DFT (PBEsol) gives LaIrP in I4$_{1}$md (compare: structure) a V$_{PBEsol}$ of 20.06 Å^3/atom and a formation energy calculated with the PBEsol functional of -1.195 eV per atom. DFT (PBEsol) gives CoNiBe$_{2}$ in Fm-3m (compare: elements) a V$_{PBEsol}$ of 8.48 Å^3/atom and a formation energy calculated with the PBEsol functional of -0.435 eV per atom. DFT (PBEsol) gives CaMoTeO$_{6}$ in P-42$_{1}$m (compare: mixture) a V$_{PBEsol}$ of 14.09 Å^3/atom and a formation energy calculated with the PBEsol functional of -2.036 eV per atom. DFT (PBEsol) predicts that RbKSn$_{4}$ in Cm (compare: mixture) has a V$_{PBEsol}$ of 33.69 Å^3/atom and a formation energy calculated with the PBEsol functional of -0.206 eV per atom. DFT (PBEsol) predicts that MgZrGe in Pnma (compare: mixture) has a V$_{PBEsol}$ of 18.56 Å^3/atom and a formation energy calculated with the PBEsol functional of -0.549 eV per atom.